{"formula": "low-density a-InGaZnO4 (ρ = 5.53 g/cm³)", "case": "O atom (bonded to 2 In, 1 Ga and 1 Zn; 3.83 Å from the defect) at interstitial H (charge -1; as H on metal; nearest metals Zn at 1.6 Å, Zn at 1.7 Å, Zn at 2.9 Å, Zn at 3.1 Å and In at 3.3 Å)", "xc": "LAK on r2SCAN geometries", "remark": "such values missed their lab check; a learned potential made the glass; usually not the lowest form at this charge", "C_Q(¹⁷O) [MHz]": 3.35}